First-principles data

With LDA, we obtain for WMoS4 (P-3m1, trigonal) (remark: doubtful: it includes the strain energy of another functional's geometry) a heat of formation of -1.1 eV/atom.
Calculations on cesium nickel chloride (R-3m, rhombohedral) with MACE-MPA-0 (machine-learned potential) yield a heat of formation of -1.3 eV/atom.
With BLYP, we obtain for SrPbZr2O6 (Amm2, orthorhombic) (remark: doubtful: it includes the strain energy of another functional's geometry) a heat of formation of -3.1 eV/atom.
Calculations on GaAlNP (Cm, monoclinic) with LDA (remark: doubtful: it includes the strain energy of another functional's geometry) yield a heat of formation of -0.7 eV/atom.
Calculations on Pb2Ge2Se3Te3 (Cm) with r²SCAN+rVV10 (remark: doubtful: it includes the strain energy of another functional's geometry) yield a heat of formation of -0.1 eV/atom.
With LDA, we obtain for SnHfSi2O8 (P3m1, trigonal) (remark: doubtful: it includes the strain energy of another functional's geometry) a heat of formation of -2.6 eV/atom.
With PBEsol, we obtain for BiNbTe4 (P-6m2, hexagonal) (remark: doubtful: it includes the strain energy of another functional's geometry) a heat of formation of -0.2 eV/atom.
Calculations on GeBiSbSe4 (I-4m2, tetragonal) with PET-OMat-S (machine-learned potential) yield a heat of formation of -0.2 eV/atom.